First-principles data

Calculations on Ni2GeSi(10-1) (P2_1/m) (spin-restricted) with DFT-r2SCAN yield a surface energy of 1.66 J/m². Calculations on a (12-1)-oriented surface of BaTi5O11 (barium pentatitanate) (P2_1/c) with DFT-r2SCAN yield a surface energy of 0.96 J/m². Calculations on GaLaTe2(010) (Pmc2_1) with DFT-r2SCAN yield a surface energy of 0.34 J/m². With DFT-PBEsol, we obtain for Al2FeZr6(11-21) (P-62m) (spin-restricted) a surface energy of 1.84 J/m². Calculations on WZnN2(10-15) (P6_3mc) with r2SCAN+rVV10 yield a surface energy of 2.65 J/m². With r2SCAN+rVV10, we obtain for the (221) surface of Fe4Ni3 (P-1) a surface energy of 2.61 J/m². With DFT-r2SCAN, we obtain for Al6La4O15(20-1) (C2/c) a surface energy of 1.31 J/m². Calculations on AlCo4Fe(0001) (P3m1) with DFT-r2SCAN yield a surface energy of 2.44 J/m². With DFT-r2SCAN, we obtain for the (112) surface of Re2FeSi (Imm2) a surface energy of 2.47 J/m². With r2SCAN+rVV10, we obtain for Al3CuAs2Se2(001) (P-4m2) a surface energy of 0.45 J/m². With DFT-r2SCAN, we obtain for Mo2ZnO4(110) (Ima2) a surface energy of 1.56 J/m². With DFT-r2SCAN, we obtain for a (103)-oriented surface of Zn2SnO4 (zinc orthostannate) (P4_122) (remark: may be polar) a surface energy of 1.41 J/m².